Formula & System & Functional & Nearest-neighbour F–Mo spacing (minimum) [Å] & net Bader charge of the F solute atom [e] & Normal expansion relative to the clean grain boundary [Å] \\
\hline
F segregated to the Σ3 (111)[1-10] symmetric tilt GB in body-centred cubic Mo & interstitial solute, 5.82×10¹⁴ atoms/cm² & r²SCAN & 2.26 & -0.81 & 0.31 \\